Within transition-state theory on optB88-vdW//r2SCAN+rVV10, the reaction C8H11O2Si* + H2 → C8H12O2Si + H* at a full inhibitor layer of trimethoxy(phenyl)silane (bound by SiPh(OMe)3 + H* → SiC8H11O2* + CH4O; 2.1 per nm²) on amorphous SiO<sub>2</sub> with 4.1 OH/nm² (surface cell area 1.45 nm², p = 10 Pa) (remark: r2SCAN+rVV10 missed its lab check on layers' densities and losses; one patch of a glass that a learned potential made; the slab has a lower form) is found to have a log10 of net reaction events per site per second at 150 °C, disregarding competing reactions of -29.2, a log10 of net reaction events per site per second at 250 °C, disregarding competing reactions of -23.2, a log10 of net reaction events per site per second at 350 °C, disregarding competing reactions of -19.1 and a log10 of net reaction events per site per second at 450 °C, disregarding competing reactions of -16.2. Within transition-state theory on rev-vdW-DF2//r2SCAN+rVV10, the reaction [C5H7O2]* + Mo(PhEt)2 → [C5H7O2]Mo(PhEt)* + PhEt (Mo(PhEt)2 = bis(ethylbenzene)molybdenum) at a full inhibitor layer of acetylacetone (enol) (bound by Hacac + NH2* → C5H7O2* + NH3; 3.4 per nm²), less one molecule per cell, on amorphous Si3N4 with 4.3 NH2 and 4.3 NH per nm² (1.16 nm² cell, gas at 10 Pa) (remark: not checked against measurements; crowded by its periodic images; from a constrained structure, not a true saddle; its edge-sharing tetrahedra may be unusually reactive; one patch of a glass that a learned potential made; the slab has a lower form; the top may be a constrained point on the way into the layer; with estimated vibrations) is found to have a log10 of net reaction events per site per second at 150 °C, disregarding competing reactions of -10.3, a log10 of net reaction events per site per second at 250 °C, disregarding competing reactions of -8.9 and a log10 of net reaction events per site per second at 350 °C, disregarding competing reactions of -7.9. The reaction C3H9OSi* + H2O → C3H10OSi + OH* at a full inhibitor layer of (dimethylamino)trimethylsilane (bound by SiMe3(NMe2) + H* → SiC3H9* + C2H7N; 3.0 per nm²) on hydroxylated monoclinic ZrO<sub>2</sub>(-111) facet bearing 4.5 bridging OH groups per square nanometer (surface cell area 1.33 nm², p = 10 Pa) was studied in transition-state theory on ωB97M-V//r2SCAN+rVV10 (remark: r2SCAN+rVV10 missed its lab check on layers' densities and losses; a higher saddle may lie on the way), where its log10 of net reaction events per site per second at 150 °C, disregarding competing reactions equals -2.8, its log10 of net reaction events per site per second at 250 °C, disregarding competing reactions equals -1.2, its log10 of net reaction events per site per second at 350 °C, disregarding competing reactions equals -0.8 and its log10 of net reaction events per site per second at 450 °C, disregarding competing reactions equals -0.6. Within transition-state theory on rev-vdW-DF2//r2SCAN+rVV10, the reaction Hf(NMe2)4 → C8H23HfN4* + H* (by C-H scission; Hf(NMe2)4 = tetrakis(dimethylamido)hafnium) at a full inhibitor layer of chlorotrimethylsilane (bound by SiMe3Cl → SiC3H9* + Cl*; 2.0 per nm²) on bare W(110) (1.48 nm² cell, gas at 10 Pa) (remark: not checked against measurements; a product has no bond to the surface, and might desorb; assumes that the H is carried off; the inhibitors move aside, over an unknown barrier; with estimated vibrations) is found to have a log10 of net reaction events per site per second at 150 °C, disregarding competing reactions of -7.1, a log10 of net reaction events per site per second at 250 °C, disregarding competing reactions of -7.0 and a log10 of net reaction events per site per second at 350 °C, disregarding competing reactions of -6.9. The reaction Ru(EtCp)(NC4H4) → RuC11H13N(H)* (in which the surface's O-H bond parts, with what it took from the surface in brackets; Ru(EtCp)(NC4H4) = (ethylcyclopentadienyl)(pyrrolyl)ruthenium) on model native oxide of W: a-WO<sub>3</sub>, 4.1 OH nm⁻² (surface cell area 1.46 nm², p = 10 Pa) was studied in transition-state theory on rev-vdW-DF2//r2SCAN+rVV10 (remark: this method missed its lab check on sticking probabilities; no saddle was found; one patch of a glass that a learned potential made; the product can fall back, so it assumes a further step that takes 1 s), where its log10 of net reaction events per site per second at 150 °C, disregarding competing reactions equals 1.0, its log10 of net reaction events per site per second at 250 °C, disregarding competing reactions equals -2.0, its log10 of net reaction events per site per second at 350 °C, disregarding competing reactions equals -4.0 and its log10 of net reaction events per site per second at 450 °C, disregarding competing reactions equals -5.4. Within transition-state theory on optB88-vdW//r2SCAN+rVV10, the reaction [C2H3N3]* + Ru(tmm)(CO)3 → [C2H3N3]Ru(tmm)(CO)2* + CO (Ru(tmm)(CO)3 = tricarbonyl(trimethylenemethane)ruthenium) at a full inhibitor layer of 1,2,4-triazole (bound by triazole → C2H3N3*; 3.8 per nm²), less one molecule per cell, on bare Ru(0001) (1.57 nm² cell, gas at 10 Pa) (remark: not checked against measurements; from a constrained structure, not a true saddle; other bonds change too; the rate leaves out the wait in a deeper state, so may be far too fast; the top may be a constrained point on the way into the layer; with estimated vibrations) is found to have a log10 of net reaction events per site per second at 150 °C, disregarding competing reactions of 3.8, a log10 of net reaction events per site per second at 250 °C, disregarding competing reactions of 3.1 and a log10 of net reaction events per site per second at 350 °C, disregarding competing reactions of 2.5. Within transition-state theory on HSE06-D3(BJ)//r2SCAN+rVV10, the reaction O-H* + HfI4 → O-HfI3* + HI on amorphous HfO<sub>2</sub> with 6.7 OH/nm² (surface cell area 1.19 nm², p = 10 Pa) (remark: r2SCAN+rVV10 missed its lab check on sticking probabilities; one patch of a glass that a learned potential made; with estimated vibrations) is found to have a log10 of net reaction events per site per second at 150 °C, disregarding competing reactions of 2.7, a log10 of net reaction events per site per second at 250 °C, disregarding competing reactions of 3.9, a log10 of net reaction events per site per second at 350 °C, disregarding competing reactions of 3.9 and a log10 of net reaction events per site per second at 450 °C, disregarding competing reactions of 3.9. The reaction MoCp2H2 → MoH2(C5H5)* + C5H5* (MoCp2H2 = bis(cyclopentadienyl)dihydridomolybdenum) at a full inhibitor layer of aniline (bound by aniline → C6H6N* + ½ H2; 4.5 per nm²) on clean TiN (100) facet (surface cell area 1.78 nm², p = 10 Pa) was studied in transition-state theory on r2SCAN+rVV10 (remark: not checked against measurements; from a constrained structure, not a true saddle; its electronic state is in doubt; the final products' energy is unknown; the inhibitors move aside, over an unknown barrier; with estimated vibrations), where its log10 of net reaction events per site per second at 150 °C, disregarding competing reactions equals -48.2, its log10 of net reaction events per site per second at 250 °C, disregarding competing reactions equals -39.1 and its log10 of net reaction events per site per second at 350 °C, disregarding competing reactions equals -33.0. Within transition-state theory on optB88-vdW//r2SCAN+rVV10, the reaction Hf(OiPr)4 → C12H27HfO4* + H* (by C-H scission; Hf(OiPr)4 = tetraisopropoxohafnium) on pristine C54-TiSi<sub>2</sub>(001) (surface cell area 1.57 nm², p = 10 Pa) (remark: r2SCAN+rVV10 missed its lab check on sticking probabilities; assumes that the H is carried off; includes a rearrangement of the surface; the slab has a lower form; with estimated vibrations) is found to have a log10 of net reaction events per site per second at 150 °C, disregarding competing reactions of 0.7, a log10 of net reaction events per site per second at 250 °C, disregarding competing reactions of 2.8, a log10 of net reaction events per site per second at 350 °C, disregarding competing reactions of 3.8 and a log10 of net reaction events per site per second at 450 °C, disregarding competing reactions of 4.0. Within transition-state theory on r2SCAN+rVV10, the reaction [C2H3O2]* + MoO2Cl2 → Cl* + [C2H3O2]MoO2Cl* at a full inhibitor layer of acetic acid (bound by AcOH + OH* → C2H3O2* + H2O; 3.9 per nm²) on amorphous Ta<sub>2</sub>O<sub>5</sub> with 4.7 OH/nm² (surface cell area 1.27 nm², p = 10 Pa) (remark: not checked against measurements; a lower path may exist; from a constrained structure, not a true saddle; in the adsorbed product the ligand only bridges to the surface; one patch of a glass that a learned potential made; the product can fall back, so it assumes a further step that takes 1 s; the reference layer relaxed to a lower form; the slab has a lower form; the top may be a constrained point on the way into the layer; with estimated vibrations) is found to have a log10 of net reaction events per site per second at 250 °C, disregarding competing reactions of -6.0, a log10 of net reaction events per site per second at 400 °C, disregarding competing reactions of -8.0 and a log10 of net reaction events per site per second at 550 °C, disregarding competing reactions of -9.2. Within transition-state theory on HSE06-D3(BJ)//r2SCAN+rVV10, the reaction [C2H3O2]* + Mo(PhEt)2 → [C2H3O2]Mo(PhEt)* + PhEt (Mo(PhEt)2 = bis(ethylbenzene)molybdenum) at a full inhibitor layer of acetic acid (bound by AcOH + OH* → C2H3O2* + H2O; 5.4 per nm²) on amorphous Al<sub>2</sub>O<sub>3</sub> with 7.2 OH/nm² (surface cell area 1.11 nm², p = 10 Pa) (remark: not checked against measurements; an unconfirmed saddle; one patch of a glass that a learned potential made; the reference layer relaxed to a lower form; the slab has a lower form; with estimated vibrations) is found to have a log10 of net reaction events per site per second at 150 °C, disregarding competing reactions of -12.6, a log10 of net reaction events per site per second at 250 °C, disregarding competing reactions of -10.1 and a log10 of net reaction events per site per second at 350 °C, disregarding competing reactions of -8.6. Within transition-state theory on r2SCAN+rVV10, the reaction O-H* + MoO2Cl2 → O-MoO2Cl* + HCl at a full inhibitor layer of aniline (bound by aniline + OH* → C6H6N* + H2O; 2.7 per nm²) on amorphous TiO<sub>2</sub> with 4.1 OH/nm² (surface cell area 1.46 nm², p = 10 Pa) (remark: not checked against measurements; one patch of a glass that a learned potential made; with estimated vibrations) is found to have a log10 of net reaction events per site per second at 250 °C, disregarding competing reactions of 4.2, a log10 of net reaction events per site per second at 400 °C, disregarding competing reactions of 4.2 and a log10 of net reaction events per site per second at 550 °C, disregarding competing reactions of 4.1. The reaction [C8H17S]* + Ru(EtCp)2 → EtCp* + [C8H17S]Ru(EtCp) (Ru(EtCp)2 = bis(ethylcyclopentadienyl)ruthenium) at a full inhibitor layer of 1-octanethiol (bound by OctSH → C8H17S* + ½ H2; 6.1 per nm²), less one molecule per cell, on bare Cu(111) slab (surface cell area 1.48 nm², p = 10 Pa) was studied in transition-state theory on r2SCAN+rVV10 (remark: not checked against measurements; a higher saddle may lie on the way; an inhibitor lifts off the surface, over an unknown barrier; from a constrained structure, not a true saddle; includes a rearrangement of the surface; the top may be a constrained point on the way into the layer; with estimated vibrations), where its log10 of net reaction events per site per second at 150 °C, disregarding competing reactions equals -34.7, its log10 of net reaction events per site per second at 250 °C, disregarding competing reactions equals -27.2 and its log10 of net reaction events per site per second at 350 °C, disregarding competing reactions equals -22.1. Within transition-state theory on HSE06-D3(BJ)//r2SCAN+rVV10, the reaction Si-H* + Hf(NMe2)4 → Si-Hf(NMe2)3* + HNMe2 (Hf(NMe2)4 = tetrakis(dimethylamido)hafnium) on 4H-SiC(0001) with 1 ML of H (one atop each surface Si) (surface cell area 0.98 nm², p = 10 Pa) (remark: r2SCAN+rVV10 missed its lab check on sticking probabilities; from a constrained structure, not a true saddle; on the hexagonally stacked one of this polytype's two terraces; with estimated vibrations) is found to have a log10 of net reaction events per site per second at 150 °C, disregarding competing reactions of -6.8, a log10 of net reaction events per site per second at 250 °C, disregarding competing reactions of -6.6, a log10 of net reaction events per site per second at 350 °C, disregarding competing reactions of -6.4 and a log10 of net reaction events per site per second at 450 °C, disregarding competing reactions of -6.2. The reaction Mo-[C3H7Si]* + MoCl5 → Mo-MoCl4* + [C3H7Si]Cl at a full inhibitor layer of trichloro(propyl)silane (bound by Si(nPr)Cl3 → SiC3H7* + 3 Cl*; 2.0 per nm²) on bare Mo(110) slab (surface cell area 1.54 nm², p = 10 Pa) was studied in transition-state theory on r2SCAN+rVV10 (remark: not checked against measurements; a higher saddle may lie on the way; from a constrained structure, not a true saddle; other bonds change too; the product can fall back, so it assumes a further step that takes 1 s; with estimated vibrations), where its log10 of net reaction events per site per second at 250 °C, disregarding competing reactions equals -5.0, its log10 of net reaction events per site per second at 400 °C, disregarding competing reactions equals 0.1 and its log10 of net reaction events per site per second at 550 °C, disregarding competing reactions equals 2.7. The reaction C3H9OSi* + H2 → C3H10OSi + H* at a full inhibitor layer of (dimethylamino)trimethylsilane (bound by SiMe3(NMe2) + H* → SiC3H9* + C2H7N; 2.7 per nm²) on model native oxide of Mo: a-MoO<sub>3</sub>, 4.1 OH nm⁻² (surface cell area 1.46 nm², p = 10 Pa) was studied in transition-state theory on rev-vdW-DF2//r2SCAN+rVV10 (remark: r2SCAN+rVV10 missed its lab check on layers' densities and losses; a higher saddle may lie on the way; one patch of a glass that a learned potential made; the loss may only thin the layer), where its log10 of net reaction events per site per second at 150 °C, disregarding competing reactions equals -13.0, its log10 of net reaction events per site per second at 250 °C, disregarding competing reactions equals -10.0, its log10 of net reaction events per site per second at 350 °C, disregarding competing reactions equals -8.0 and its log10 of net reaction events per site per second at 450 °C, disregarding competing reactions equals -6.5.